formula  space group  method  result
Zr4TiCo  P4/mcc  r2SCAN meta-GGA  4d-projected electron count per Zr site in the occupied bands 3.1; mean energy of the filled zirconium 4d states measured from the Fermi level -1.52 eV; 3d-projected electron count per Ti site in the occupied bands 3.0; mean energy of the filled titanium 3d states measured from the Fermi level -1.06 eV; 3d-projected electron count per Co site in the occupied bands 7.9; mean energy of the filled cobalt 3d states measured from the Fermi level -2.13 eV
PuSb4O12  Im-3  r2SCAN+U  6d-projected electron count per Pu site in the occupied bands 1.2; DOS-weighted average of E − E_VBM over occupied Pu 6d states -2.57 eV; 5f-projected electron count per Pu site in the occupied bands 4.8; DOS-weighted average of E − E_VBM over occupied Pu 5f states -0.93 eV; 5s-projected electron count per Sb site in the occupied bands 0.7; DOS-weighted average of E − E_VBM over occupied Sb 5s states -7.90 eV
filled skutterudite BaRu4P12  -  r2SCAN meta-GGA  5p-projected electron count per Ba site in the occupied bands 5.9; mean energy of the filled barium 5p states measured from the Fermi level -12.32 eV; 4d-projected electron count per Ru site in the occupied bands 7.5; mean energy of the filled ruthenium 4d states measured from the Fermi level -1.93 eV; 3p-projected electron count per P site in the occupied bands 3.4; mean energy of the filled phosphorus 3p states measured from the Fermi level -3.59 eV
Cu12Au3Ga  P4/mmm  r2SCAN meta-GGA  4p-projected electron count per Ga site in the occupied bands 2.8; mean energy of the filled gallium 4p states measured from the Fermi level -4.17 eV
ZnInAlS4  I-4  r2SCAN meta-GGA  3d-projected electron count per Zn site in the occupied bands 10; DOS-weighted average of E − E_VBM over occupied Zn 3d states -5.86 eV; 5s-projected electron count per In site in the occupied bands 0.9; DOS-weighted average of E − E_VBM over occupied In 5s states -5.97 eV; 5p-projected electron count per In site in the occupied bands 1.5; 3p-projected electron count per Al site in the occupied bands 1.6
Ni4GaGe3  Pmc21  r2SCAN meta-GGA  4s-projected electron count per Ge site in the occupied bands 1.5; mean energy of the filled germanium 4s states measured from the Fermi level -9.32 eV; 4p-projected electron count per Ge site in the occupied bands 2.9; mean energy of the filled germanium 4p states measured from the Fermi level -4.32 eV
Cu4AgSn  F-43m  r2SCAN meta-GGA  3d-projected electron count per Cu site in the occupied bands 9.8; mean energy of the filled copper 3d states measured from the Fermi level -2.89 eV; 4d-projected electron count per Ag site in the occupied bands 9.8; mean energy of the filled silver 4d states measured from the Fermi level -4.98 eV; 5s-projected electron count per Sn site in the occupied bands 1.6; mean energy of the filled tin 5s states measured from the Fermi level -7.41 eV
TaMnRhGa  F-43m  r2SCAN meta-GGA  4s-projected electron count per Ga site in the occupied bands 1.1; DOS-weighted average of E − E_VBM over occupied Ga 4s states -8.05 eV; 4p-projected electron count per Ga site in the occupied bands 2.5; DOS-weighted average of E − E_VBM over occupied Ga 4p states -4.13 eV
Ba2Pt4Bi3Sb  P-4m2  r2SCAN+rVV10  5p-projected electron count per Ba site in the occupied bands 6.0; mean energy of the filled barium 5p states measured from the Fermi level -13.66 eV; 5d-projected electron count per Pt site in the occupied bands 9.2; mean energy of the filled platinum 5d states measured from the Fermi level -3.17 eV; 6s-projected electron count per Bi site in the occupied bands 1.8; mean energy of the filled bismuth 6s states measured from the Fermi level -11.34 eV
ScRuIrSn  F-43m  r2SCAN meta-GGA  5s-projected electron count per Sn site in the occupied bands 1.3; mean energy of the filled tin 5s states measured from the Fermi level -9.24 eV; 5p-projected electron count per Sn site in the occupied bands 2.7; mean energy of the filled tin 5p states measured from the Fermi level -4.69 eV
Mn5B2As  I4/mcm  r2SCAN meta-GGA  4p-projected electron count per As site in the occupied bands 3.8; mean energy of the filled arsenic 4p states measured from the Fermi level -5.27 eV
C28H30N4NiO8  P-1  r2SCAN+rVV10  2p-projected electron count per C site in the occupied bands 2.7; DOS-weighted average of E − E_VBM over occupied C 2p states -5.36 eV; 2p-projected electron count per O site in the occupied bands 4.8; DOS-weighted average of E − E_VBM over occupied O 2p states -4.08 eV
EuGe2O5  C2/c  r2SCAN meta-GGA  4p-projected electron count per Ge site in the occupied bands 1.0; mean energy of the filled germanium 4p states measured from the Fermi level -8.35 eV; 2p-projected electron count per O site in the occupied bands 4.8; mean energy of the filled oxygen 2p states measured from the Fermi level -6.34 eV
YAuIn2  I4/mmm  r2SCAN meta-GGA  5p-projected electron count per In site in the occupied bands 2.1; mean energy of the filled indium 5p states measured from the Fermi level -3.02 eV
Zr2RuZn3  R-3m  r2SCAN meta-GGA  4d-projected electron count per Zr site in the occupied bands 3.3; mean energy of the filled zirconium 4d states measured from the Fermi level -1.85 eV; 4d-projected electron count per Ru site in the occupied bands 7.6; mean energy of the filled ruthenium 4d states measured from the Fermi level -2.40 eV; 3d-projected electron count per Zn site in the occupied bands 9.9; mean energy of the filled zinc 3d states measured from the Fermi level -7.39 eV
Ni6GaSi  P4/mmm  r2SCAN meta-GGA  3p-projected electron count per Si site in the occupied bands 3.0; mean energy of the filled silicon 3p states measured from the Fermi level -5.10 eV